| Crystal | Symmetry | Case | Theory | Remark | Result |
|---|---|---|---|---|---|
| InGaB2N4 | R3m | - | MS0 | - | average volume per atom 9.4 Å^3/atom |
| As2SSe2 | R-3m | biaxial ε_∥ = +3%, (0001) plane | LDA | without LO-TO splitting | highest optical phonon frequency at Γ 248 1/cm |